Simulation summary

Q: What does GGA-PBEsol give for Cu substituting for Ru (site 3 of 3) in Ru3Rh3Co [R3m] (16.7% Cu)?
A: The spin polarization ratio near the Fermi energy is -6.48 % and the largest local magnetic moment (spin contribution) is 1.763 μ_B.

Task: estimate the r²SCAN result for a neutral hafnium-on-iron antisite defect in Fe1 Hf2 Mn3 [R-3m, rhombohedral] (24 atoms/cell).
Answer: spin polarization ratio near the Fermi energy 16.59 %, net μ_spin per cell 19.36 μ_B and largest local magnetic moment (spin contribution) 2.113 μ_B

Q: What does MS1 give for Mg4MnNi7 [C2221] (middle pair) (remark: doubtful)?
A: The spin polarization ratio near the Fermi energy is 4.17 % and the net μ_spin per cell is 8.106 μ_B.

Task: estimate the r²SCAN result for a neutral manganese-site vacancy (next to 10 Mn and 2 Si) in Mn8 Si1 [I4/mmm, tetragonal] (27 atoms/cell) (remark: doubtful).
Answer: spin polarization ratio near the Fermi energy 2.29 %

Task: estimate the GGA-PBEsol result for a (100) slab of Cu2 Gd1 Ge2 [I4/mmm, tetragonal] (thickness t = 4.0 Å).
Answer: spin polarization ratio near the Fermi energy -19.28 % and largest local magnetic moment (spin contribution) 6.941 μ_B

Q: What does GAM give for F6 Mo1 Sr1 [R-3, rhombohedral]?
A: The spin polarization ratio near the Fermi energy is 100 % and the largest local magnetic moment (spin contribution) is 1.769 μ_B.

Q: What does GGA-PBEsol give for a substitutional chlorine impurity at the sulfur site in Ga1 Mo4 S4 Te4 [I-4m2, tetragonal] (1-in-8 replacement)?
A: The spin polarization ratio near the Fermi energy is -4.52 %, the net μ_spin per cell is 0.849 μ_B and the largest local magnetic moment (spin contribution) is 0.167 μ_B.

Task: estimate the r²SCAN result for Cr substituting for Mo (next to 4 S and 2 Se) in Mo2V2S3Se5 [Pm] (1 in 4).
Answer: spin polarization ratio near the Fermi energy -26.02 % and largest local magnetic moment (spin contribution) 2.102 μ_B

Task: estimate the r²SCAN result for Ni1 Rh2 Sn1 [Fm-3m, cubic] (remark: doubtful: the average over energy may be far from the value at the Fermi level itself, and can even change the other way).
Answer: spin polarization ratio near the Fermi energy -67.77 %

Task: estimate the GGA-PBEsol result for a substitutional lead impurity at the phosphorus site (site 1 of 4) in Cr1 P4 Si4 [P1, triclinic] (1-in-16 replacement) (remark: doubtful: the average over energy may be far from the value at the Fermi level itself, and can even change the other way).
Answer: spin polarization ratio near the Fermi energy -57.93 %

Task: estimate the GGA-PBEsol result for a (010)-oriented slab of Cu3 Ge1 O4 (approximately 11 Å thick, indexed in the ordered unit cell, with Se on the outermost O sites).
Answer: spin polarization ratio near the Fermi energy -33.72 % and largest local magnetic moment (spin contribution) 0.239 μ_B

Q: What does GGA-PBEsol give for the (100) surface of Fe7Ir [I4/mmm] (8.0 Å film) (remark: doubtful)?
A: The spin polarization ratio near the Fermi energy is 4.87 %.

Task: estimate the GGA-PBEsol result for a (111) slab of B1 Cr2 Pt6 [Fm-3m, cubic] (thickness t = 4.6 Å).
Answer: spin polarization ratio near the Fermi energy 61.79 %

Q: What does GGA-PBEsol give for a (11-20) slab of Co1 La2 Ni1 O6 [R-3, rhombohedral] (thickness t = 10.9 Å) (remark: doubtful)?
A: The spin polarization ratio near the Fermi energy is -61.62 %.

Task: estimate the MS-B86bl result for a substitutional cobalt impurity at the copper site in Cu1 Pd7 [Fm-3m, cubic] (1-in-4 replacement).
Answer: spin polarization ratio near the Fermi energy -18.36 % and largest local magnetic moment (spin contribution) 2.337 μ_B

Q: What does GGA-PBEsol give for a (010)-oriented slab of Co1 Fe2 Mn3 (approximately 8 Å thick, indexed in the ordered unit cell, with Cr on the outermost Mn sites) (remark: doubtful: the cells may be in different spin or electronic states, so their differences needn't come from the stated change)?
A: The spin polarization ratio near the Fermi energy is -4.17 % and the largest local magnetic moment (spin contribution) is 2.371 μ_B.

Q: What does HSE give for a (110)-oriented slab of Au4 Mn1 Y1 (thickness of about 8 Å, with substitution of the outermost Au by Ag) (remark: doubtful)?
A: The spin polarization ratio near the Fermi energy is -12.33 %.

Task: estimate the N12 result for a (001) slab of Co2 Pt1 [I41/amd, tetragonal] (thickness t = 11.0 Å) (remark: doubtful).
Answer: spin polarization ratio near the Fermi energy -67.80 %

Q: What does GGA-PBEsol give for Hf1 Se6 V1 Zr1 [R3, rhombohedral]?
A: The spin polarization ratio near the Fermi energy is 68.63 % and the largest local magnetic moment (spin contribution) is 1.215 μ_B.

Q: What does GGA-PBEsol give for Co3 Yb1 [R-3m, rhombohedral]?
A: The spin polarization ratio near the Fermi energy is -60.85 % and the largest local magnetic moment (spin contribution) is 1.559 μ_B.

Task: estimate the GGA-PBEsol result for a (10-10)-oriented slab of Eu1 Mg2 (thickness of about 11 Å, with substitution of the outermost Eu by Y).
Answer: spin polarization ratio near the Fermi energy 22.53 % and largest local magnetic moment (spin contribution) 6.995 μ_B

Q: What does r2SCAN+D3(BJ) give for a neutral hafnium-on-vanadium antisite defect in Hf1 S4 V1 [P-3m1, trigonal] (36 atoms/cell)?
A: The spin polarization ratio near the Fermi energy is 87.17 %.

Task: estimate the HSE result for a substitutional iron impurity at the tin site in ζ′-Au5Sn (1-in-4 replacement).
Answer: spin polarization ratio near the Fermi energy 2.14 % and largest local magnetic moment (spin contribution) 3.686 μ_B

Q: What does GGA-PBEsol give for a substitutional copper impurity at the palladium site (next to 4 Fe and 8 Ni) in Fe1 Mn1 Ni4 Pd2 [P4/mmm, tetragonal] (25% Cu doping, +0.5% biaxial strain in the (001) plane) (remark: doubtful: the average over energy may be far from the value at the Fermi level itself, and can even change the other way)?
A: The spin polarization ratio near the Fermi energy is -25.11 %.

Task: estimate the BEEF-vdW result for the (101) surface of MnAu4Ag [P4/mmm] (12.5 Å film) (remark: not the ground state; doubtful).
Answer: spin polarization ratio near the Fermi energy -18.40 %

Q: What does LDA give for a (110) slab of Cu3 Ni1 [P4/mmm, tetragonal] (thickness t = 3.5 Å)?
A: The spin polarization ratio near the Fermi energy is -47.65 % and the largest local magnetic moment (spin contribution) is 0.298 μ_B.

Task: estimate the HSE result for the neutral cobalt self-interstitial in Co1 Ir1 O6 Pb1 [P312, trigonal] (27 atoms/cell).
Answer: spin polarization ratio near the Fermi energy -12.22 %, net μ_spin per cell 5.001 μ_B and largest local magnetic moment (spin contribution) 0.832 μ_B

Q: What does r2SCAN+D3(BJ)-ATM give for a substitutional phosphorus impurity at the carbon site (next to 3 V and 3 Zr) in C2 In2 V1 Zr3 [P3m1, trigonal] (1-in-8 replacement)?
A: The spin polarization ratio near the Fermi energy is -0.03 % and the largest local magnetic moment (spin contribution) is 1.391 μ_B.

Task: estimate the GGA-PBEsol result for Ba2 Co1 Cu2 O2 S2 [I4/mmm, tetragonal] (remark: doubtful).
Answer: spin polarization ratio near the Fermi energy -54.13 %

Q: What does r²SCAN give for Ge1 Ni8 [I4/mmm, tetragonal] (remark: doubtful: the average over energy may be far from the value at the Fermi level itself, and can even change the other way)?
A: The spin polarization ratio near the Fermi energy is -59.04 %.

Task: estimate the GGA-PBEsol result for the (010) surface of Mg13Mn [C2/m] (8.7 Å film) (remark: not the ground state; doubtful).
Answer: spin polarization ratio near the Fermi energy -21.09 %

Q: What does r²SCAN give for a substitutional gold impurity at the cobalt site in Ca1 Co1 Sb2 [P4/nmm, tetragonal] (1-in-8 replacement)?
A: The spin polarization ratio near the Fermi energy is -5.72 % and the largest local magnetic moment (spin contribution) is 1.459 μ_B.